{"compound": "NbSi5CGe5", "space_group": "P3m1, trigonal", "method": "PBEsol", "formation energy [eV/atom]": 0.38}
{"compound": "NbRuCo4", "space_group": "F-43m", "method": "PBEsol", "formation energy [eV/atom]": -0.10}
{"compound": "ScPdNiGa", "space_group": "F-43m, cubic", "method": "r2SCAN", "formation energy [eV/atom]": -0.70}
{"compound": "AgZnCdTlS4", "space_group": "Aem2, orthorhombic", "method": "r2SCAN", "formation energy [eV/atom]": -0.54}
{"compound": "NbPt6Zn", "space_group": "Amm2, orthorhombic", "method": "MS-B86bl", "remark": "doubtful: it includes the strain energy of another functional's geometry", "formation energy [eV/atom]": -0.60}
{"compound": "BiSc3O6", "space_group": "R-3, rhombohedral", "method": "MACE-MPA-0 (machine-learned potential)", "formation energy [eV/atom]": -2.99}
{"compound": "YHf4Mn5", "space_group": "P4/mmm, tetragonal", "method": "PET-OMat-S (machine-learned potential)", "formation energy [eV/atom]": -0.07}
{"compound": "Mn3Ni5", "space_group": "Cmmm, orthorhombic", "method": "PBEsol", "formation energy [eV/atom]": -0.01}
{"compound": "InB3N2P2", "space_group": "Pmm2, orthorhombic", "method": "TM", "remark": "doubtful: it includes the strain energy of another functional's geometry", "formation energy [eV/atom]": 0.11}
{"compound": "Ba6ZnAu", "space_group": "I4/mmm, tetragonal", "method": "HSE06", "formation energy [eV/atom]": -0.20}
{"compound": "K2NaUBr6", "space_group": "Fm-3m, cubic", "method": "SevenNet-0 (machine-learned potential)", "formation energy [eV/atom]": -1.63}
{"compound": "NbMoSi", "space_group": "Pnma, orthorhombic", "method": "WC", "remark": "doubtful: it includes the strain energy of another functional's geometry", "formation energy [eV/atom]": -0.52}
{"compound": "Ni4Sn", "space_group": "R-3m, rhombohedral", "method": "LDA", "formation energy [eV/atom]": 0.38}
{"compound": "Zr5NbSi4", "space_group": "P4/m", "method": "PBEsol", "formation energy [eV/atom]": -0.94}
{"compound": "SrHfPb2O6", "space_group": "P4mm, tetragonal", "method": "PBEsol", "formation energy [eV/atom]": -2.13}
{"compound": "SrAuIn2Ge", "space_group": "I4mm", "method": "LDA", "remark": "doubtful: it includes the strain energy of another functional's geometry", "formation energy [eV/atom]": -0.52}
{"compound": "ordered Ge0.8125Si0.1875", "space_group": "R3m, rhombohedral", "method": "WC", "remark": "doubtful: it includes the strain energy of another functional's geometry", "formation energy [eV/atom]": 0.01}
{"compound": "CeIr3B", "space_group": "Pm-3m, cubic", "method": "PBEsol", "formation energy [eV/atom]": -0.52}
{"compound": "Ta4MoTe10", "space_group": "R3m, rhombohedral", "method": "r2SCAN", "remark": "doubtful: it includes the strain energy of another functional's geometry", "formation energy [eV/atom]": -0.37}
{"compound": "Mg2LaBiO6", "space_group": "R3, rhombohedral", "system": "R3 site ordering, fraction of unlike pairs = 62%", "method": "MACE-MPA-0 (machine-learned potential)", "formation energy [eV/atom]": -2.35}
{"compound": "PtCoO2", "space_group": "R-3m, rhombohedral", "method": "TM", "remark": "doubtful: it includes the strain energy of another functional's geometry", "formation energy [eV/atom]": -0.96}
{"compound": "SrCo2Mn2O8", "space_group": "R-3, rhombohedral", "method": "PBE+U", "formation energy [eV/atom]": -1.71}
{"compound": "Zr3S4Te2", "space_group": "P-3m1", "method": "HSE06+D3(BJ)", "remark": "doubtful: it includes the strain energy of another functional's geometry", "formation energy [eV/atom]": -1.55}
{"compound": "GaBiSe2", "space_group": "R-3m, rhombohedral", "method": "LDA", "formation energy [eV/atom]": -0.36}